First-principles data

[AM05] Al5Co2Ta [I4/mmm, #139] (remark: doubtful: it includes the strain energy of another functional's geometry): enthalpy of formation = -0.46 eV per atom